Calculated properties

[PBEsol] Pb2FeMoO6 (Fm-3m), on the lattice of Ba2FeMoO6: density of states within about 0.2 eV of the Fermi level = 0.210 states/eV per atom, spin polarisation near the Fermi level = -99.26 %, largest spin moment on one atom = 3.715 μB
[PBEsol] Ba2FePbN6 (P4/mmm, No. 123): volume = 14.6 Å³ per atom
[HSE06] InAlAs2 (P3m1, No. 156), -3% biaxial strain in the (11-20) plane (remark: without LO-TO splitting): top optical phonon = 371 cm⁻¹
[HSE06] Sr5Mn5O13 (P4/m, No. 83) (remark: not the ground state): largest spin moment on one atom = 3.415 μB